First-principles data

monoclinic CSi2N4 (P2_1/m, no. 11) by PET-OMAD-S (machine-learned potential) => Debye temperature from elastic constants 986.0 K
monoclinic Te (C2/m, no. 12) by LDA => Debye temperature from elastic constants 134.6 K [experimental value: Te (trigonal, P3121): Debye temperature 153 K]